Computed values

When silver bismuth gallium sulfide (Ag₂BiGaS₄) in Pmn2₁ is calculated with r²SCAN shifted to the HSE06 gap with spin–orbit coupling, the α_direct at λ = 589 nm is 4.9 per μm.
We ran r²SCAN shifted to the HSE06 gap with spin–orbit coupling on CsICl₃ in I4/mmm and found that its α_direct at λ = 589 nm is 8.6 per μm.
When the Mg-Ir-Bi compound Mg₂IrBi in P4/mmm is calculated with r2SCAN, the magnitude of the Ir quadrupole coupling constant is 401 MHz and the highest NQR transition frequency for Ir is 201 MHz.
When Ti8Ta2Nb in C2/m is calculated with r2SCAN, the Curie–Weiss temperature is 59 K.
We ran r2SCAN on the 197Au Mössbauer spectrum of Y-Au-Al compound Y₃AuAl₃ in C2/m and found that its quadrupole splitting ΔEQ of Au is 1.99 mm/s, its Vzz at the Au nucleus is 18.8 ×10²¹ V/m² and its Au-site field-gradient asymmetry parameter is 0.09.
We ran DD-RSH-CAM on the S vacancy (V_S) in potassium silver sulfide (K₂Ag₄S₃) in C2/m (Wyck. 4i, x/a = 0.03, y/b = 0, z/c = 0.78) (remark: further charges may be stable) and found that its (2+/0) thermodynamic transition level above the valence band edge is 0.61 eV and its (2+/0) thermodynamic transition level below the conduction band edge is 0.67 eV.
We ran r²SCAN with HSE06 band edges on Mo on V's site in Ta9VO25 in I-4 (in the growth that favours it most) (remark: further charges may be stable) and found that its defect formation enthalpy with the Fermi energy at midgap is -1.14 eV.
When strontium calcium tin telluride (SrCa₂SnTe₄) in P2/m is calculated with r²SCAN+rVV10 and r²SCAN, the hole polaron effective mass is 2.9 mₑ.